Computed values

formula	case	theory	remark	¹¹⁵In nuclear quadrupole coupling constant (C_Q) [MHz]	EFG asymmetry parameter η
amorphous InGaZnO4	In atom (bonded to 5 O at 2.03 to 2.31 Å), defect-free, quenched sample 2	r2SCAN	such values missed their lab check, which had only other elements; a learned potential made the glass	-306	0.32